With DFT-r2SCAN, we obtain for Mn3V4KO12 (P1) a highest spin moment of any atom of 4.310 μ_B.